Calculated properties

Zr5CN4 in R-3m, Hf substituting for Zr (site 3 of 3), doped with 20% hafnium by DFT-LDA -> electronic density of states near the Fermi level (within about 0.4 eV) 0.294 states/eV per atom
cuprite (cuprous oxide), Zn substituting for Cu, 1 of 32 replaced by DFT (PBE) -> calculated largest spacing between adjacent energy levels near the Fermi level 0.382 eV, calculated energy of the lowest unoccupied state relative to the highest occupied state 0.000 eV; vs measured: undoped Cu2O (Pn-3m): band gap 2.0 eV (0 K)
CoAl4 in R-3m by SevenNet-l3i5 (machine-learned potential) -> formation energy per atom -0.14 eV/atom; vs measured: CoAl4 (γ): formation enthalpy -161 kJ/mol, or -0.334 eV/atom
silver oxide (Ag2O) in P42/nnm, H substituting for O, -1.6% (001) epitaxial strain, dopant fraction 1/8 by DFT-LDA (remark: doubtful: it includes the strain energy of another functional's geometry) -> ΔE_sub 1.20 eV
galena (PbS) in Fm-3m, (110) surface, 6.4 Å film by HSE06 hybrid DFT -> WF 4.45 eV; vs measured: PbS (Fm-3m): work function 4.8 eV
wolframite-type scandium tantalate(001) surface, 5.2-Å-thick slab by DFT (PBE) -> E_vac − E_CBM 3.85 eV
SbGaSe2S, 2D sheet by DFT (PBE) -> CBM effective mass 0.35 m₀
ordered Al2Zr0.5Ti0.5O5 in Amm2 by rigid-ion Morse (force field) -> bulk modulus 201 GPa
cubic perovskite cesium cadmium fluoride in Pm-3m, Ba substituting for Cs, 1 of 8 replaced by r2SCAN meta-GGA -> calculated largest spacing between adjacent energy levels near the Fermi level 3.876 eV, calculated energy of the lowest unoccupied state relative to the highest occupied state 0.000 eV
ordered InAs0.25P0.75 in P-43m by vdW-DF-cx -> calculated largest spacing between adjacent energy levels near the Fermi level 0.226 eV, calculated energy of the lowest unoccupied state relative to the highest occupied state 0.226 eV
monoclinic hafnium oxide(001) surface, 5.2-Å-thick slab by DFT (PBEsol) -> ionization energy 7.18 eV
α-CdSO4 in Pmn21 by SevenNet-l3i5 (machine-learned potential) -> formation energy per atom -1.36 eV/atom; vs measured: formation enthalpy -926.17 kJ/mol (298 K)
tetraindium tritelluride (In4Te3) in R-3m, neutral N interstitial, 28 atoms/cell by DFT (PBEsol) -> electronic density of states near the Fermi level (within about 0.4 eV) 0.397 states/eV per atom
MnFeCl4 in C2/m, 2D sheet, 1L by rVV10 -> mean nearest-neighbour distance 2.510 Å, vertical distance between the top and bottom atoms 2.817 Å, a 3.613 Å, unit-cell parameter b 6.328 Å
TlNaF2(11-20) surface in R-3m, 3.5-Å-thick slab by DFT (PBEsol) -> mean nearest-neighbour distance 2.241 Å, distance between the top and bottom atomic planes of the slab 2.339 Å, shortest interatomic distance 2.190 Å
ordered Cd0.5Zn0.5S in P3m1 by PBE0@PBE -> calculated direct band gap 3.175 eV
β1-NiZn(110) surface in P4/mmm, 3.8-Å-thick slab by DFT (PBEsol) -> specific surface energy 1.83 J/m²
ordered In0.125Ga0.25Al0.625N in P-42m, Cd substituting for Al (site 2 of 2), 1 of 10 replaced by PET-OMat-S (machine-learned potential) -> ΔE_sub 5.48 eV
ordered Sn0.5Ge0.5S0.5Te0.5(11-20) surface in R3m, 4.1-Å-thick slab by DFT (PBEsol) -> specific surface energy 0.25 J/m²
ordered Ge0.5Si0.5O2 in Pmn21 by HSE06@PBE -> calculated direct band gap 4.853 eV
Ga2AlPAs2 in P3m1 by r2SCAN meta-GGA (remark: doubtful: it includes the strain energy of another functional's geometry) -> formation energy per atom -0.53 eV/atom
NaAlSi in P4/nmm, neutral vacant Na site, 24 atoms/cell by r2SCAN meta-GGA -> electronic density of states near the Fermi level (within about 0.4 eV) 0.181 states/eV per atom
NbTaSi2 in Amm2 by DFT (PBE) -> mean atomic volume 16.1 Å3/atom
NaSnN(11-20) surface in P63mc, 5.0-Å-thick slab by DFT (PBEsol) -> specific surface energy 0.87 J/m²